HSE predicts that a complex of a Cd dopant on a Ga site and a Mn dopant on a Ga site in wurtzite gallium mononitride (charge state -1, S = 2, approximately Cs symmetry) has a total cadmium spin population of 0.00 electrons, a total gallium spin population of 0.10 electrons, a total manganese spin population of 3.82 electrons and a total nitrogen spin population of 0.08 electrons.

r2SCAN+rVV10 predicts that a substrate-free ZrO2 film with a thickness of 6 cation layers, cut parallel to the (001) plane of the polar Pca21 crystal (polar axis along c, 1×2 supercell (53 Å²) with 2 OH⁻ adsorbed on the positive surface and 2 H⁺ on the negative surface, 2 Y substituting for Zr and 1 oxygen vacancy, dopants in the outermost cation layer of the negative polar surface) (remark: not checked against measurements; includes a lasting rearrangement of the host) has an average bond-vector distortion on doping, cation layer 1 counted from the P⁺ face of 0.00 Å, an average bond-vector distortion on doping, cation layer 2 counted from the P⁺ face of 0.01 Å, an average bond-vector distortion on doping, cation layer 3 counted from the P⁺ face of 0.02 Å, an average bond-vector distortion on doping, cation layer 4 counted from the P⁺ face of 0.08 Å, an average bond-vector distortion on doping, cation layer 5 counted from the P⁺ face of 0.33 Å and an average bond-vector distortion on doping, cation layer 6 counted from the P⁺ face of 0.46 Å.

r²SCAN gives a Ti dopant on an Al site in magnesium aluminium oxide spinel (Fd-3m, no. 227) a distance between Ti and its nearest neighbor O in the -1 charge state of 2.12 Å and a titanium displacement from the lattice site in the -1 charge state of 0.00 Å.

rev-vdW-DF2 on r2SCAN+rVV10 geometries predicts that one N atom on freestanding h-BN monolayer with a 4-atom nanopore (one B and its 3 nearest neighbours missing) (remark: r2SCAN+rVV10 missed the one such barrier measured; bonds of the sheet break open; changing places with one of the sheet's atoms may be far easier; partly strain, at r2SCAN+rVV10's lattice constant) has a transition-state energy for permeation relative to the free atom of -6.37 eV, a permeation transition-state energy relative to ½ N2 of -1.26 eV and an energy relative to an adatom on the pristine sheet, at the transition state for passing through of -5.86 eV.

binary-encounter-Bethe (BEB) theory on G0W0 levels//ωB97X-D3(BJ) gives gaseous BMe2(OH2) (name: aquadimethylboron) (remark: not checked against measurements) a total electron ionization cross section at 8 eV of 0.461 Å², a total electron ionization cross section at 10 eV of 0.893 Å², a total electron ionization cross section at 12 eV of 1.33 Å², a total electron ionization cross section at 15 eV of 2.55 Å², a total electron ionization cross section at 20 eV of 5.13 Å² and a total electron ionization cross section at 30 eV of 8.80 Å².

r2SCAN molecular dynamics predicts that the recoil ejection of O from the surface of bare monoclinic WO3(001) (kick along the outward normal to the O atom, which has 1 O-W bond to the surface and is outermost, 1.08 nm² cell at 0 K) (remark: not checked against measurements) has a threshold recoil energy of 8.08 eV and a ratio of the threshold recoil energy Tth to the fixed-atom removal energy E_rem of 1.03.

LAK on r2SCAN geometries predicts that an O atom (bonded to 1 In and 2 Ga at 1.84 to 2.13 Å) in amorphous indium-gallium oxide (2:1 In:Ga) (melt-quench model no. 6, without defects) (remark: such values missed their lab check; a learned potential made the glass) has a C_Q (e²qQ/h) of ¹⁷O of 5.44 MHz.

r2SCAN with half a core hole gives an O atom (neighbours Ga at 1.81 Å (which has 4 O), Ga at 1.85 Å (4 O), Zn at 1.99 Å (5 O)) in non-crystalline In–Ga–Zn oxide with [In]:[Ga]:[Zn] = 1:4:1 (undefected host, quenched structure no. 1, broadening width 1 eV, energies corrected to reproduce the experimental peak in ZnO) (remark: such values missed their lab check; a learned potential made the glass) an E_onset (O K-edge, σ = 0.25 Mb) of 532.79 eV, a center of gravity of the O K-edge absorption from 528 to 548 eV of 539.09 eV, an O K-edge XAS peak position (1st of 2 peaks) of 537.6 eV and an O K-edge absorption peak energy (2nd of 2 peaks) of 542.3 eV.

ωB97M-V/SMD//B3LYP-D4 with 12 explicit outer waters and a learned potential's vibrations predicts that the aqueous conversion of [Pb(C2O4)(OH)(H2O)2]⁻ (square pyramidal, singlet, ligand bound by 2 carboxyl O) to [Pb(C2O4)(OH)(H2O)]⁻ (pyramidal, with the ion at the apex, singlet, ligand bound by 2 carboxyl O) (balanced by liquid water; ligand, in any protonation state: oxalate) (remark: not checked against measurements; unsure by about 10 kJ/mol) has a ΔG° at 25 °C of 2.0 kJ/mol.

ωB97M-V with measured sublimation enthalpies and rev-vdW-DF2's formation energy of the solid predicts that the reaction Ru(CO)5(g) + Al(CH3)3(g) → RuAl(s) + 3/2 C2H6(g) + 5 CO(g) (remark: this method missed its lab check) has a ΔrH(298 K) of -0.46 eV.

r²SCAN predicts that an Ag dopant on a B site in c-boron nitride (remark: this charge state isn't settled) has a distance between Ag and its nearest neighbor N in the +2 charge state of 1.90 Å, a silver displacement from the lattice site in the +2 charge state of 0.00 Å, a distance between Ag and its nearest neighbor N in the 0 charge state of 1.91 Å and a silver displacement from the lattice site in the 0 charge state of 0.05 Å.

PBEsol on r2SCAN geometries gives K impurity in tantalum(IV) carbide (TaC) (Fm-3m, no. 225) (chemical potentials bounded by the elemental phases or spontaneous vacancy formation, competing compounds not considered) (remark: the same calculation in r2SCAN missed its lab check) an activation energy for Ta-vacancy-mediated diffusion at equilibrium under Ta-rich conditions, referenced to the most stable site of 8.91 eV and a C-rich equilibrium activation enthalpy of diffusion via V_Ta, with its most stable site as the zero of energy of 8.48 eV.

LAK on r2SCAN geometries predicts that an O atom (bonded to 3 In at 2.07 to 2.14 Å) in amorphous indium-zinc oxide (5:1 In:Zn) (melt-quench model no. 3, without defects) (remark: such values missed their lab check; a learned potential made the glass) has a C_Q (e²qQ/h) of ¹⁷O of 4.67 MHz.

RPBE//rev-vdW-DF2 predicts that cyclo-[C(CHCH)CCCHCH] on Al-terminated NiAl(100) (remark: the same calculation in rev-vdW-DF2 missed its lab check) has a ΔE_form (ref. CH4(g) and H2(g)) of 8.48 eV.

r²SCAN predicts that a Ga atom (bonded to 4 O; 3.45 Å from the defect) at interstitial H (charge -1; as a hydroxyl; nearest metals Ga at 2.4 Å, Ga at 2.4 Å, Ga at 2.6 Å, Ga at 2.6 Å and Ga at 2.6 Å) in a-Ga2O3 (remark: such values missed their lab check; a learned potential made the glass; metals trap two of the electrons; includes a lasting rearrangement of the glass) has a ⁷¹Ga quadrupole coupling constant (C_Q) of 8.6 MHz and a quadrupolar asymmetry of 0.73.

rev-vdW-DF2 predicts that the band of the wag of CH2 bonded to C and Si (mixed with the bend of NH bonded to two Si; one mode per cell) at the reacting site after the step N-H* + Si(nPr)(OMe)3 → N-Si(nPr)(OMe)2* + MeOH on NH2/NH-terminated β-Si3N4(0001) (6.0 NH2 nm⁻², 6.0 NH nm⁻²) (cell area 1.5 nm²) (remark: not checked against measurements; the product may have lower forms) has a surface-normal component of the infrared intensity per cell of 20 km/mol.

PBEsol on rescaled r2SCAN geometries gives the pair of substitutional Al on the Si site and off-centre substitutional C on the Ni site in nickel monosilicide (NiSi) (Pnma, no. 62) (MnP-type, supercell with 96 lattice sites, 2.17 Å apart after relaxation, sites 2.36 Å apart in the perfect lattice, 2 host neighbours in common, C next to 3 Si and 1 Ni atoms) (remark: not checked against measurements; may include binding to the vacancy beside C; the interaction reaches far, so further shells and periodic images may matter) an E_bind (> 0 attractive, < 0 repulsive) of 0.259 eV.

r2SCAN on HSE06 geometries predicts that the As–vacancy pair (E center) in germanium-I (at the measured lattice, charge 0, spin 1/2, about Cs symmetry, nucleus: Ge with 3 Ge at 2.47 to 2.48 Å, with the most spin) (remark: probably depends on the cell's size; sensitive to the k-mesh) has a net spin within the atom's Voronoi cell of 0.278 electrons.

As measured, Zr (α, P63/mmc) has a work function of 4.05 eV. r²SCAN gives the (0001) surface of Zr (P63/mmc) (15.5 Å slab, relaxed in the 1×1 cell, cut between atomic planes 2.58 Å apart) (remark: r2SCAN probably overstates the clean faces' magnetism) an E_vac − EF of 3.96 eV.

r2SCAN+rVV10 gives the band of the Ga-O stretch of O bonded to Ga and Mo (mixed with the Mo-O stretch of O bonded to Ga and Mo; one mode per cell) at the reacting site after the step O-H* + MoO2Cl2 → O-MoO2Cl* + HCl on amorphous InGaZnO4 slab bearing 6.9 OH per square nanometer of surface (cell area 1.2 nm²) (remark: one small patch, and a learned potential made the glass; the product may have lower forms) an average length of the bonds undergoing the stretching vibration of 1.827 Å and a bond-projected interatomic force constant in Cartesian coordinates of 12.7 eV/Å².

LAK ΔSCF on r2SCAN geometries gives an In atom (with a share of the trapped electrons; neighbours O at 2.13, 2.14, 2.37 and 2.54 Å; nearest metal In at 2.88 Å; 3.0 Å from the defect) at interstitial H (charge -1; as a hydroxyl; nearest metals Zn at 2.4 Å, Zn at 2.6 Å, Ga at 2.7 Å, In at 2.7 Å and In at 3.0 Å) in non-crystalline In–Ga–Zn oxide with [In]:[Ga]:[Zn] = 3:2:1 (remark: not checked against measurements; a learned potential made the glass; metals trap two of the electrons, and in HSE06 such forms are almost never as stable as charge +1; includes a lasting rearrangement of the glass; without the cell's charged background, about 0.2 eV higher per unit of positive charge) an In 3d core-level binding energy shift relative to the In average in the defect-free film of 0.09 eV.

HSE gives a Bi dopant on a Zn site in wurtzite zinc monoxide (charge +2, spin 1/2, about C3v symmetry, nucleus: O with 3 Zn at 2.06 to 2.07 Å and 1 Bi at 2.11 Å, 3.38 Å from the atom with the most spin) a p-orbital spin population in the atom's PAW sphere of 0.142 electrons.

harmonic transition-state theory on optB88-vdW//rev-vdW-DF2 predicts that the reaction Ru(dmpd)2* → Ru(dmpd)* + dmpd* on Ru(0001) precovered with 1.3 dmpd per nm² (1.59 nm² cell, dmpd: 2,4-dimethylpentadienyl) (remark: the same calculation in rev-vdW-DF2 missed its lab check on clean surfaces' barriers; the saddle is mainly another motion than the bond's breaking; may be too fast, as any rise to the separated fragments isn't counted) has a log10 kf(200 °C) in s⁻¹ of 2.0, a log10 kf(300 °C) in s⁻¹ of 4.0 and a log10 kf(400 °C) in s⁻¹ of 5.3.

HSE predicts that Au on Al's site in α-Al2O3 (R-3c) (charge +1, spin 1/2, about C1 symmetry, nucleus: O with 3 Al at 1.84 to 2.00 Å and 1 Au at 2.16 Å, 2.16 Å from the atom with the most spin) has a principal component of A(¹⁷O) with the smallest absolute value of -35.1 MHz, an oxygen-17 hyperfine interaction tensor eigenvalue with the middle absolute value of -35.3 MHz, a ¹⁷O A-tensor eigenvalue of largest magnitude of -155 MHz and a core-polarization contribution to the ¹⁷O isotropic hyperfine coupling constant of 33.3 MHz.